Relaxed structures from a DFT study of these cases:
- rock-salt MgO with 2 Be for Mg in 16 formula units; one quasi-random cell, stress-free
- wurtzite MgO with 2 Be for Mg in 16 formula units; one quasi-random cell, stress-free
- wurtzite BeO; stress-free

They can include metastable forms, forms that only their symmetry keeps from distorting, and reference structures, such as a clean host or a free molecule. Many lattices were held, and may come from another functional. Learned potentials proposed many of the starting structures, and made any amorphous part.

A crystal, started in the rock salt structure (BeMg7O8), relaxed in PBEsol with the lattice free:
{"group": "Cm", "cell": {"a": 8.398, "b": 11.777, "c": 7.275, "beta": 125.16}, "sites": [["Be", "2a", 0.3457, 0, 0.8569], ["Be", "2a", 0.4996, 0, 0.3304], ["Mg", "2a", 0.0087, 0, 0.2584], ["Mg", "2a", 0.2566, 0.5, 0.7554], ["Mg", "4b", 0.1269, 0.1226, 0.9904], ["Mg", "4b", 0.1349, 0.3742, 0.0067], ["Mg", "4b", 0.2476, 0.2471, 0.7396], ["Mg", "4b", 0.3671, 0.1282, 0.5011], ["Mg", "4b", 0.3836, 0.3802, 0.4964], ["Mg", "4b", 0.4977, 0.2444, 0.2389], ["O", "2a", 0.2617, 0.5, 0.2475], ["O", "2a", 0.2705, 0, 0.2558], ["O", "2a", 0.486, 0, 0.7591], ["O", "2a", 0.4945, 0.5, 0.7483], ["O", "4b", 0.1106, 0.3868, 0.4825], ["O", "4b", 0.1194, 0.1342, 0.4807], ["O", "4b", 0.2484, 0.249, 0.2412], ["O", "4b", 0.3721, 0.118, 0.9825], ["O", "4b", 0.374, 0.3732, 0.9902], ["O", "4b", 0.5, 0.251, 0.7433]]}
